With PBEsol, we obtain for tetragonal AlCuTe<sub>2</sub> (space group I-42d, No. 122) (+0.8% [100] uniaxial strain) a volume of 27.0 Å³ per atom.